DFT results

Task: estimate the r²SCAN result for K2BaGe2Te2O12 (space group P-3, trigonal) (element: K).
Answer: field gradient Vzz at K -6.12 10²¹ V/m², asymmetry η of the gradient at K 0.00, quadrupole coupling of ³⁹K 8.92 MHz and quadrupole resonance frequency of ³⁹K 4.46 MHz

Task: estimate the LDA against the same structure result for KTl2 (space group Fd-3m, cubic) (compare: structure).
Answer: energy in LDA above the lower structure in its try's report 49 meV per atom